[one-shot HSE06 on r2SCAN+rVV10 orbitals and geometries] T-phase (P42/nmc) HfO2 (101) film with 6 layers of metal ions and vacuum on both sides, indexed on a 3.6 × 3.6 × 5.2 Å cell, bare, doped with 2 N for O and 1 O vacancy per 45 Å² cell, dopants in the middle layers (remark: not checked against measurements; the doped film is only metastable): energy of solution of nitrogen from NH3, releasing H2O = 2.667 eV per N